DFT results

Within PBEsol+DMFT, WRu4NiAl2 (space group R-3m) (+2.4% biaxial strain in the (10-10) plane, other dimensions held) is found to have a maximum long-time d-shell magnetic moment in the paramagnetic phase of 0.260 μ_B, a highest instantaneous on-site magnetic moment of the d electrons of 1.484 μ_B and a quasiparticle mass enhancement 1/Z of 1.387.
Within PBEsol+DMFT, monoclinic Ti4B2SnPb (space group No. 10) is found to have a maximum long-time d-shell magnetic moment in the paramagnetic phase of 0.045 μ_B, a highest instantaneous on-site magnetic moment of the d electrons of 1.578 μ_B and a quasiparticle mass enhancement 1/Z of 1.121.
La2CuO4 (space group Cmce) (+2.25% shear strain between [001] and [100]) was studied in PBEsol+DMFT, where its maximum long-time d-shell magnetic moment in the paramagnetic phase equals 0.794 μ_B and its highest instantaneous on-site magnetic moment of the d electrons equals 0.919 μ_B.
Within PBEsol+DMFT, A15 V3Au (under uniaxial strain of +2% in the [110] direction) is found to have a maximum long-time d-shell magnetic moment in the paramagnetic phase of 0.555 μ_B, a highest instantaneous on-site magnetic moment of the d electrons of 2.003 μ_B and a quasiparticle mass enhancement 1/Z of 1.533.